Task: estimate the DFT-HSE06 result for the (10-10) face of hexagonal FeCoSi [P-62m, No. 189] (t_film = 15.2 Å).
Answer: calculated band gap 0.00 eV

Task: estimate the DFT-PBEsol result for the (001) face of tetragonal ScGe (scandium monogermanide) [I41/amd, No. 141] (t_film = 10.0 Å).
Answer: electronic density of states near the Fermi level (within about 0.2 eV) 0.767 states/eV per atom

Task: estimate the DFT-r2SCAN result for the (001) surface of Sc2Zr3Ni2 [C2/m] (15.0 Å film).
Answer: electronic density of states near the Fermi level (within about 0.2 eV) 0.926 states/eV per atom

Task: estimate the DFT-r2SCAN result for cubic Sc3TiN4 [Pm-3m, No. 221].
Answer: cell length a 4.434 angstrom

Task: estimate the DFT-PBEsol result for the (10-11) surface of Y4Pd2Ag [R-3m] (4.2 Å film).
Answer: surface energy 1.08 J m⁻²

Task: estimate the PET-OMat-S+D3(BJ) (machine-learned potential) result for trigonal NaLi2LaP2 [P-3m1, No. 164].
Answer: compression modulus 58 GPa

Task: estimate the r2SCAN+rVV10 result for the (100) face of monoclinic Rh4CoNi5 [C2/m, No. 12] (t_film = 6.4 Å).
Answer: electronic density of states near the Fermi level (within about 0.2 eV) 0.917 states/eV per atom, near-EF spin polarization -62.37 % and maximum atom-resolved spin moment 2.223 μ_B

Q: What does HSE12s give for the (101) face of tetragonal AgCu5Zn4 [P4/mmm, No. 123] (t_film = 8.6 Å)?
A: The work function Φ is 4.01 eV.

Q: What does DFT-PBEsol give for neutral Zn on the Mg site in orthorhombic MgZnS2 [Pna21, No. 33] (supercell of 32 atoms)?
A: The calculated widest DOS gap near the Fermi level EF is 2.618 eV and the calculated HOMO-LUMO energy gap ΔEHL is 2.618 eV.

Task: estimate the DFT-r2SCAN result for trigonal Cs2AgCoI6 [P-3m1, No. 164].
Answer: electron effective mass m* 1.18 m_0

Q: What does HSEsol give for Ni5PbAs [P4/mmm]?
A: The cell volume per atom is 12.7 A^3/atom.

Q: What does rVV10 give for a sheet of MgPSe3 [R-3] (1 layer)?
A: The mh* (harmonic average over directions) is 0.554 m_0.